HfNiGe in Pnma, (010) surface, 7.7 Å film
functional: r2SCAN+rVV10
calculated electronic band gap: 0.00 eV

ordered SrPdSi0.5Ge2.5 in Amm2, #38
functional: DFT (PBEsol)
density of states N(E) averaged over approximately EF ± 0.4 eV: 0.338 states/eV per atom
ΔH_mix relative to SrPdSi3 (I4mm) and SrPdGe3 (I4mm): 2.928 meV atom⁻¹

Ti6CSb2 in Fm-3m, (101) surface, 9.6 Å film
functional: BEEF-vdW
density of states N(E) averaged over approximately EF ± 0.2 eV: 1.208 states/eV per atom

(110) MnNiSn surface in F-43m, #216, 10.2 Å thick layer
functional: DFT (LDA)
magnetic moment per atom: 1.31 μB/atom

CaLa2In9 in P4/mmm, #123, neutral In vacancy (VIn) (site 1 of 4), 24-atom host supercell
functional: DFT (PBEsol)
density of states N(E) averaged over approximately EF ± 0.4 eV: 0.512 states/eV per atom

Zr4O in R-3, neutral Zr interstitial, 30-atom cell, Zr-rich
functional: hybrid DFT (HSE06)
remark: doubtful: it includes the strain energy of another functional's geometry
formation energy: 3.38 eV

Sc2Rh6B in Fm-3m, #225
functional: DFT (PBEsol)
lowest optical-branch frequency at the BZ center (negative for an imaginary mode): 122.0 cm⁻¹

(11-20) ZnMoN2 surface in P6_3/mmc, #194, 5.8 Å thick layer
functional: SG4
E_vac − E_CBM: 3.83 eV